First-principles data

Compound, Symmetry, System, observed, Theory, Remark, Theoretical E_gap [eV]
(001)-oriented ordered Ge₀.₅Si₀.₅O₂ surface, P2₁/c, thickness t = 9.3 Å, -, LDA, -, 2.56
(112̄0)-oriented ordered CdS₀.₅Se₀.₅ surface, P3m1, thickness t = 10.5 Å, -, HSE06, -, 2.52
(110)-oriented full-Heusler CrRu₂Si surface, -, thickness t = 6.2 Å, -, PBEsol, not the ground state, 0.00
ordered PbGeTe₀.₅Se₁.₅, Cm, -, -, PBEsol0, -, 1.38
(112̄0)-oriented CGeSiSn surface, R3m, thickness t = 7.5 Å, -, BLYP, -, 0.19
(110)-oriented ordered Ga₀.₅Al₀.₅As surface, Pmn2₁, thickness t = 3.6 Å, -, HSE06@PBE, -, 0.70
(112̄0)-oriented AgBrGaN surface, R3m, thickness t = 6.6 Å, -, r2SCAN, -, 1.12
HfNZr, Pmn2₁, -, -, PBE, -, 0.00
(0001)-oriented rhombohedral In₂O₃ surface, -, thickness t = 4.9 Å, "bulk In2O3 (corundum type, R-3c): band gap 3.0 eV (approximate)", r2SCAN, -, 1.63
ordered Ga₀.₅Al₀.₅Sb, Cm, -, -, PBE+D3(BJ), -, 0.61
(112̄0)-oriented NaNdS₂ surface, R3̄m, thickness t = 4.1 Å, -, PBE, doubtful, 0.58
(001)-oriented N₂NbTi surface, I4₁/amd, thickness t = 10.7 Å, -, PBEsol, -, 0.00